| Formula | Space group | Case | Functional | Result | experiment |
|---|---|---|---|---|---|
| In₈N₅P₃ | P3m1, No. 156 | - | PET-OMat-S (machine-learned potential) | lowest optical phonon frequency at Γ (imaginary shown as negative) 28.13 cm^-1 | - |
| intermetallic Ba₇V₂Al₁₁ | P3̄m1, No. 164 | - | PBE | magnetic moment per atom 0.00 Bohr magnetons per atom | - |
| intermetallic BaMg₂Al₂ | Cm, No. 8 | - | PET-OMat-S (machine-learned potential) | modulus of rigidity (Hill average) 16.34 GPa; Hill Young's modulus E_H 41.93 GPa | - |
| molybdenum lead sulfide Mo₆PbS₈ | R3̄, No. 148 | +3% equibiaxial strain in (0001), other strain components zero | PBEsol | mean nearest-neighbour distance 2.435 angstrom; d_min(Mo–first shell) 2.383 angstrom; longest Mo–X distance (X = first-shell neighbor) 2.714 angstrom | - |
| zirconium platinum selenide ZrPtSe₄ | - | sheet | AM05 | E_vac − E_CBM 4.80 eV | - |
| manganese lead chloride MnPbCl₆ | R3, No. 146 | lattice fixed to that of MnGeCl₆ | rev-vdW-DF2 | mean nearest-neighbour distance 2.331 angstrom; mean distance between the lead site and the 6 closest atoms 2.845 angstrom | - |
| L12 NiFe₃ | - | [001] axis strained uniaxially by -1% | PBE | magnetic moment per atom 1.71 Bohr magnetons per atom | - |
| lithium aluminum oxide LiAlO₂ | P3m1, No. 156 | - | PBE | low-frequency dielectric constant 7.8 | - |
| ordered BiSbSe₀.₅Te₂.₅ | R3m, No. 160 | - | SevenNet-0+D3(BJ) (machine-learned potential) | volume per atom 31.5 Å³/atom | - |
| Li2CdCrF7 | Ima2 | - | PBE+U | magnetic moment per atom 0.27 Bohr magnetons per atom | - |
| W₃CrCN₃ | P3m1, No. 156 | - | WC | density of states within about 0.2 eV of the Fermi energy 0.470 states/eV per atom | - |
| CrBa₂Si₂O₈ | P4bm, No. 100 | - | PBE | formation energy from the elements -2.70 eV atom⁻¹ | - |
| TaZrSiGe | Pmmm, No. 47 | - | PET-OMAD-S (machine-learned potential) | formation energy from the elements -0.42 eV atom⁻¹ | - |
| indium nitride InN | F4̄3m, No. 216 | external pressure of 3 GPa | B3LYP | calculated energy band gap 0.86 eV | InN (zincblende, F-43m) at ambient pressure: band gap 0.61 eV (direct) |
| SnSiO4 | Fmmm | - | PBEsol | formation energy from the elements -1.96 eV atom⁻¹ | - |
| intermetallic Fe₃CoPd₄Ni₄ | Pmm2, No. 25 | biaxially strained by +1.6% in the (001) plane | PBEsol | volume per atom 12.3 Å³/atom | - |